Al$_{2}$Cd$_{15}$Ca$_{2}$Si$_{6}$O$_{32}$ (space group No. 2), neutral Va$_{Cd}$ center by r2SCAN => total magnetic moment difference (cell with one vacancy minus perfect cell) 1.96 Bohr magnetons
Mg4Nb2O9 (space group P-3c1), neutral O vacancy by r2SCAN => total magnetic moment difference (cell with one vacancy minus perfect cell) 0.00 Bohr magnetons
SnGe2Si (space group I-42d), neutral Si vacancy by r2SCAN => total magnetic moment difference (cell with one vacancy minus perfect cell) 0.00 Bohr magnetons
Mg3AsN (space group Cmcm), neutral N vacancy by r2SCAN => total magnetic moment difference (cell with one vacancy minus perfect cell) 0.00 Bohr magnetons
Al$_{32}$AsP$_{31}$ (space group No. 6), neutral Va$_{Al}$ center by r2SCAN => total magnetic moment difference (cell with one vacancy minus perfect cell) 1 Bohr magnetons
TiMn2Co4Sb3 (space group P3m1), neutral Co vacancy by r2SCAN => total magnetic moment difference (cell with one vacancy minus perfect cell) 0.93 Bohr magnetons
Ca6Cd2As2S5 (space group R-3m), neutral S vacancy by r2SCAN+rVV10 => total magnetic moment difference (cell with one vacancy minus perfect cell) 0.00 Bohr magnetons
Ga5O7 (space group Pc), neutral Ga vacancy by r2SCAN => total magnetic moment difference (cell with one vacancy minus perfect cell) 1 Bohr magnetons
B5C3N4 (space group R-3m), neutral N vacancy by r2SCAN => total magnetic moment difference (cell with one vacancy minus perfect cell) 0.00 Bohr magnetons
Al$_{3}$Ni$_{4}$Ge (space group No. 229), neutral Va$_{Ni}$ center by r2SCAN => total magnetic moment difference (cell with one vacancy minus perfect cell) 0.00 Bohr magnetons
MoWLa$_{2}$O$_{6}$ (space group No. 14), neutral Va$_{Mo}$ center by r2SCAN+U => total magnetic moment difference (cell with one vacancy minus perfect cell) 0.00 Bohr magnetons
WZr$_{15}$O$_{9}$N$_{16}$ (space group No. 146), neutral Va$_{N}$ center by r2SCAN => total magnetic moment difference (cell with one vacancy minus perfect cell) 3 Bohr magnetons